First-principles data

| Formula | Space group | Functional | Remark | SnGeSi4–SnCSi4 mixing energy (Cm endmembers as reference) [meV atom⁻¹] |
|---|---|---|---|---|
| Sn2GeCSi8 | Cm | LAK | doubtful: it includes the strain energy of another functional's geometry | 21.72 |